Compound & Space group & System & Functional & Remark & Result \\
\hline
BaZnSn2 & Cmcm & - & mBEEF & - & density of states within about 0.2 eV of the Fermi level 0.283 states/eV per atom \\
MgSc$_{2}$N (magnesium scandium nitride) & P6$_{3}$/mmc, No. 194 & (10$\bar{1}$0) facet, slab thickness = 5.5 Å & PBEsol & doubtful & density of states within about 0.2 eV of the Fermi level 1.054 states/eV per atom \\
MgYAlGe$_{2}$ (magnesium yttrium aluminum germanide) & P3m1, No. 156 & (11$\bar{2}$0) facet, slab thickness = 6.4 Å & LDA & - & density of states within about 0.2 eV of the Fermi level 0.387 states/eV per atom \\
RhPdO2 & R-3m & (10-10) surface, 5.2 Å film & HSE06 & - & density of states within about 0.2 eV of the Fermi level 0.285 states/eV per atom \\
Co2Pt & - & (001) film, about 11 Å thick, with Rh for the outermost Co & LDA & doubtful & density of states within about 0.2 eV of the Fermi level 1.634 states/eV per atom; spin polarisation near the Fermi level -25.44 % \\
La2PdGe2 & C2/m & (010) surface, 8.8 Å film & PBEsol & - & density of states within about 0.2 eV of the Fermi level 0.689 states/eV per atom \\
Ag-Sn compound Ag$_{3}$Sn & P6$_{3}$/mmc, No. 194 & (0001) facet, slab thickness = 9.5 Å & r2SCAN & - & density of states within about 0.2 eV of the Fermi level 0.273 states/eV per atom \\
ThRuSi$_{3}$ (thorium ruthenium silicide) & I4mm, No. 107 & - & r2SCAN & - & density of states within about 0.2 eV of the Fermi level 0.337 states/eV per atom \\
Ba-Rh-In compound BaRh$_{2}$In & P6$_{3}$/mmc, No. 194 & (10$\bar{1}$0) facet, slab thickness = 12.0 Å & HISS & - & density of states within about 0.2 eV of the Fermi level 0.191 states/eV per atom \\
V-Mo compound V$_{3}$Mo$_{4}$ & I4/mmm, No. 139 & (100) facet, slab thickness = 6.1 Å & r2SCAN & - & density of states within about 0.2 eV of the Fermi level 1.104 states/eV per atom \\
Sc-Pd-In compound Sc$_{3}$Pd$_{2}$In$_{3}$ & P$\bar{6}$2m, No. 189 & (10$\bar{1}$0) facet, slab thickness = 6.4 Å & PBEsol & - & density of states within about 0.2 eV of the Fermi level 0.966 states/eV per atom \\
ZrVS4 & Pc & (010) surface, 12.0 Å film & PBEsol & - & density of states within about 0.2 eV of the Fermi level 0.376 states/eV per atom; spin polarisation near the Fermi level 96.20 %; largest spin moment on one atom 1.184 μB \\
Zr$_{2}$Ta$_{3}$C$_{5}$ (zirconium tantalum carbide) & I4/mmm, No. 139 & - & PBEsol & - & density of states within about 0.2 eV of the Fermi level 0.305 states/eV per atom \\
Ba-Pd-Ag compound BaPd$_{2}$Ag$_{4}$ & I4/mmm, No. 139 & - & HSE06 & - & density of states within about 0.2 eV of the Fermi level 0.238 states/eV per atom \\
Sc$_{2}$Ti$_{2}$Sn$_{2}$N (scandium titanium tin nitride) & I4/mmm, No. 139 & (001) facet, slab thickness = 14.7 Å & WC & - & density of states within about 0.2 eV of the Fermi level 0.724 states/eV per atom \\
La-Pd-Ag-Sn compound LaPdAgSn$_{2}$ & P4/nmm, No. 129 & (100) facet, slab thickness = 9.1 Å & HISS & - & density of states within about 0.2 eV of the Fermi level 0.533 states/eV per atom \\
full-Heusler ZrNi$_{2}$Sn & - & (110) facet, slab thickness = 6.6 Å & HSE06 & - & density of states within about 0.2 eV of the Fermi level 0.458 states/eV per atom \\
V-W-Sn compound VWSn & I4/mmm, No. 139 & (110) facet, slab thickness = 4.5 Å & r2SCAN & - & density of states within about 0.2 eV of the Fermi level 0.692 states/eV per atom; spin polarisation near the Fermi level -30.95 %; largest spin moment on one atom 1.576 μB \\
Ca-Ir-Sn compound CaIr$_{2}$Sn$_{2}$ & P4/nmm, No. 129 & (110) facet, slab thickness = 8.7 Å & LDA & - & density of states within about 0.2 eV of the Fermi level 0.574 states/eV per atom \\
Hf$_{4}$O (hafnium oxide) & Fdd2, No. 43 & (110) facet, slab thickness = 14.9 Å & SOGGA & - & density of states within about 0.2 eV of the Fermi level 0.781 states/eV per atom \\
Hf-Zr-Sn compound HfZrSn & P$\bar{6}$2m, No. 189 & - & HSE06 & - & density of states within about 0.2 eV of the Fermi level 0.392 states/eV per atom \\
CaGa2Al & Pnma & (001) surface, 5.6 Å film & WC & - & density of states within about 0.2 eV of the Fermi level 0.378 states/eV per atom \\
Mg-Ru-Al compound MgRu$_{2}$Al$_{3}$ & P4/mmm, No. 123 & (110) facet, slab thickness = 8.7 Å & SG4 & - & density of states within about 0.2 eV of the Fermi level 0.530 states/eV per atom \\
Ta-Fe-Pt compound TaFe$_{2}$Pt & I$\bar{4}$m2, No. 119 & (100) facet, slab thickness = 5.6 Å & r2SCAN & - & density of states within about 0.2 eV of the Fermi level 0.917 states/eV per atom; spin polarisation near the Fermi level -39.48 %; largest spin moment on one atom 2.988 μB \\
Ca-Ag-Zn-Ga compound Ca$_{4}$Ag$_{2}$ZnGa & R$\bar{3}$m, No. 166 & (11$\bar{2}$0) facet, slab thickness = 5.1 Å & GAM & - & density of states within about 0.2 eV of the Fermi level 0.845 states/eV per atom \\
W3Ag2 & C2/m & - & PBEsol & - & density of states within about 0.2 eV of the Fermi level 0.629 states/eV per atom \\
NbIr3 & Pm-3m & (311) surface, 7.0 Å film & r2SCAN+SOC & - & density of states within about 0.2 eV of the Fermi level 0.898 states/eV per atom \\
Sr-Pd-Ag compound Sr$_{2}$PdAg & Fm$\bar{3}$m, No. 225 & (110) facet, slab thickness = 5.3 Å & rev-vdW-DF2 & doubtful & density of states within about 0.2 eV of the Fermi level 0.563 states/eV per atom \\
BaFe$_{2}$Se$_{4}$ (barium iron selenide) & I4/m, No. 87 & (100) facet, slab thickness = 3.8 Å & PBEsol & - & density of states within about 0.2 eV of the Fermi level 0.521 states/eV per atom; spin polarisation near the Fermi level 30.13 %; largest spin moment on one atom 2.200 μB \\
W6Ni7 & R-3m & (10-11) surface, 8.0 Å film & r2SCAN+rVV10 & - & density of states within about 0.2 eV of the Fermi level 1.031 states/eV per atom \\
Sc-Zn-Sn compound Sc$_{6}$Zn$_{5}$Sn & - & slab model of the (010) surface, ~7 Å slab cut parallel to {110} of the cubic parent structure, with Mg occupying the outermost Sc sites & PBEsol & - & density of states within about 0.2 eV of the Fermi level 0.560 states/eV per atom \\
Ti$_{2}$C (titanium carbide) & - & slab model of the (100) surface, film thickness ~10 Å & r2SCAN & - & density of states within about 0.2 eV of the Fermi level 0.871 states/eV per atom \\